ωB97M-V//ωB97X-D3(BJ) predicts that gaseous PdCp2 (name: bis(cyclopentadienyl)palladium) (remark: a ground state's spin is unsure) has an E_anion(relaxed) − E_anion(vertical attachment) for an anion that rearranges of -0.68 eV.